An O atom (bonded to 1 In, 1 Ga and 1 Zn at 1.84 to 2.07 Å) in InGaZnO₄ in a low-density amorphous state at 5.53 g/cm³ (quenched sample no. 8, free of defects) was studied in HSE06 on r2SCAN geometries (remark: such values missed their lab check; a learned potential made the glass), where its ¹⁷O QCC (C_Q) equals 5.60 MHz.
Within r2SCAN, an O atom (bonded to 2 In and 2 Ga; to 1 In and 2 Ga without the defect; 2.67 Å from the defect) at an O vacancy holding two H (charge 0; as two H on metals; the missing O was bonded to 3 In and 1 Ga; nearest metals In at 2.2 Å, In at 2.2 Å, In at 2.2 Å, Ga at 2.3 Å and In at 3.1 Å) in In-Ga-Zn oxide (amorphous, 4:1:1 metal atomic ratio) (remark: such values missed their lab check; a learned potential made the glass) is found to have a ¹⁷O QCC (C_Q) of 2.43 MHz and an asymmetry η_Q of the quadrupole coupling tensor of 0.87.
Within HSE06 on r2SCAN geometries, an O atom (bonded to 2 In and 1 Ga at 1.81 to 2.14 Å) in In-Ga-Zn oxide (amorphous, 3:1:2 metal atomic ratio) (quenched sample no. 6, free of defects) (remark: such values missed their lab check; a learned potential made the glass) is found to have a ¹⁷O QCC (C_Q) of 5.45 MHz.
An O atom (bonded to 1 In and 3 Zn; 3.38 Å from the defect) at interstitial H (charge -1; as a hydroxyl; nearest metals Zn at 2.5 Å, Zn at 2.5 Å, Zn at 2.6 Å, In at 2.6 Å and In at 2.6 Å) in non-crystalline In-Zn oxide of metal composition In:Zn = 1:1 was studied in LAK on r2SCAN geometries (remark: such values missed their lab check; a learned potential made the glass; metals trap two of the electrons, and in HSE06 such forms are almost never as stable as charge +1), where its ¹⁷O QCC (C_Q) equals 1.81 MHz.
Within LAK on r2SCAN geometries, an O atom (bonded to 2 In and 1 Ga; 2.93 Å from the defect) at an O vacancy holding one H (charge +1; as H on metal; the missing O was bonded to 3 In and 1 Ga; nearest metals In at 2.0 Å, Ga at 2.0 Å, In at 2.7 Å, In at 3.3 Å and Ga at 3.6 Å) in In-Ga-Zn oxide (amorphous, 2:1:1 metal atomic ratio) (remark: such values missed their lab check; a learned potential made the glass) is found to have a ¹⁷O QCC (C_Q) of 3.99 MHz.
Within HSE06 on r2SCAN geometries, an O atom (bonded to 2 In and 2 Zn at 2.06 to 2.17 Å) in In-Ga-Zn oxide (amorphous, 1:1:2 metal atomic ratio) (quenched sample no. 2, free of defects) (remark: such values missed their lab check; a learned potential made the glass; the sign means little, as η is near 1) is found to have a ¹⁷O QCC (C_Q) of -3.11 MHz.
Within r2SCAN, an O atom (bonded to 1 Ga and 3 Zn; 3.07 Å from the defect) at interstitial H (charge -1; as H on metal; nearest metals Zn at 1.6 Å, Zn at 1.8 Å, Zn at 2.6 Å, Ga at 2.9 Å and Zn at 3.2 Å) in non-crystalline Ga-Zn oxide of metal composition Ga:Zn = 1:5 (remark: such values missed their lab check; a learned potential made the glass; usually not the lowest form at this charge) is found to have a ¹⁷O QCC (C_Q) of -3.04 MHz and an asymmetry η_Q of the quadrupole coupling tensor of 0.50.